First-principles data

crystal; space group; case; theory; remark; shortest C–O bond length, q = +6 [angstrom]; off-center displacement of C (charge state +6) [angstrom]
ZnO; -; carbon replacing oxygen; DFT-r2SCAN; this charge state isn't settled; 1.29; 2.13
α-Ga2O3; R-3c; C on O's site; DD-RSH-CAM; -; 1.26; 1.32